GGA-PBE gives K2ClBr in R-3m (+1.6% biaxial strain in the (0001) plane, other dimensions held) a computed direct band gap of 4.404 eV.